{"compound": "Al1 Au6 Zn5", "space_group": "C2/m", "method": "r²SCAN", "total DOS at the Fermi energy calculated with SOC [per eV per atom]": 0.22}
{"compound": "Ca1 Pt4 Sn2", "space_group": "P42/mnm", "method": "r²SCAN", "total DOS at the Fermi energy calculated with SOC [per eV per atom]": 0.36}
{"compound": "Ge2 Ir1 Mg1 Sr1", "space_group": "I-4m2", "method": "r²SCAN", "total DOS at the Fermi energy calculated with SOC [per eV per atom]": 0.66}
{"compound": "ordered Y4Sn0.5Ge2.5", "space_group": "I-4", "method": "r²SCAN", "total DOS at the Fermi energy calculated with SOC [per eV per atom]": 0.06}
{"compound": "Hf2Zn3Al", "space_group": "Fmmm", "method": "r²SCAN", "total DOS at the Fermi energy calculated with SOC [per eV per atom]": 0.39, "E_coh (SOC) [eV atom⁻¹]": 3.69}
{"compound": "Mo8 Ta1 V2", "space_group": "C2/m", "method": "r²SCAN", "total DOS at the Fermi energy calculated with SOC [per eV per atom]": 0.50}
{"compound": "Cs3 F9 Hg1 Na2", "space_group": "P-3m1", "method": "r²SCAN", "total DOS at the Fermi energy calculated with SOC [per eV per atom]": 0.59}
{"compound": "Nb1 S8 W3", "space_group": "Pmm2", "method": "r²SCAN+rVV10", "total DOS at the Fermi energy calculated with SOC [per eV per atom]": 0.22, "E_coh (SOC) [eV atom⁻¹]": 5.57}
{"compound": "Cr1 Cs2 Pu2 Se6", "space_group": "C2/m", "method": "r²SCAN+rVV10", "total DOS at the Fermi energy calculated with SOC [per eV per atom]": 0.72}
{"compound": "Au1 Cu5", "space_group": "P-62m", "method": "r²SCAN", "total DOS at the Fermi energy calculated with SOC [per eV per atom]": 0.32}
{"compound": "O1 Sb3 Sr4 Tl1", "space_group": "I4/mcm", "method": "r²SCAN+rVV10", "total DOS at the Fermi energy calculated with SOC [per eV per atom]": 0.08}
{"compound": "Ba8 Ge1 Sn2", "space_group": "C2/m", "method": "r²SCAN", "total DOS at the Fermi energy calculated with SOC [per eV per atom]": 0.40}
{"compound": "Au1 Ir3 Sn4 Sr2", "space_group": "P-4m2", "method": "r²SCAN", "total DOS at the Fermi energy calculated with SOC [per eV per atom]": 0.61}
{"compound": "Ac3 Mg2 O9 Tc1", "space_group": "P-3m1", "method": "r²SCAN", "total DOS at the Fermi energy calculated with SOC [per eV per atom]": 0.32}
{"compound": "YScIr2", "space_group": "Cmmm", "method": "r²SCAN", "total DOS at the Fermi energy calculated with SOC [per eV per atom]": 0.29, "E_coh (SOC) [eV atom⁻¹]": 6.12}
{"compound": "Au4 In1 Sr3", "space_group": "Immm", "method": "r²SCAN", "total DOS at the Fermi energy calculated with SOC [per eV per atom]": 0.47}
{"compound": "Ge2 Ir1 La2 Rh1", "space_group": "Pmc21", "method": "r²SCAN", "total DOS at the Fermi energy calculated with SOC [per eV per atom]": 0.52}
{"compound": "NbCoRhPt", "space_group": "Pmmm", "method": "r²SCAN", "total DOS at the Fermi energy calculated with SOC [per eV per atom]": 0.31, "E_coh (SOC) [eV atom⁻¹]": 5.84}
{"compound": "Ca3 Sn2", "space_group": "P4/mbm", "method": "r²SCAN", "total DOS at the Fermi energy calculated with SOC [per eV per atom]": 0.44}
{"compound": "Au4 Ge1 Sr5", "space_group": "P4/mmm", "method": "r²SCAN", "total DOS at the Fermi energy calculated with SOC [per eV per atom]": 0.58}
{"compound": "Ca1 Ir2 Ni4", "space_group": "I4/mmm", "method": "r²SCAN", "total DOS at the Fermi energy calculated with SOC [per eV per atom]": 0.79, "E_coh (SOC) [eV atom⁻¹]": 4.87}
{"compound": "Sc8NiSn2", "space_group": "C2/m", "method": "r²SCAN", "total DOS at the Fermi energy calculated with SOC [per eV per atom]": 0.86}
{"compound": "Cu2 Sn1 Y2", "space_group": "Cmmm", "method": "r²SCAN", "total DOS at the Fermi energy calculated with SOC [per eV per atom]": 0.71}
{"compound": "Sr8BiSb5", "space_group": "I-4", "method": "r²SCAN+rVV10", "total DOS at the Fermi energy calculated with SOC [per eV per atom]": 0.50}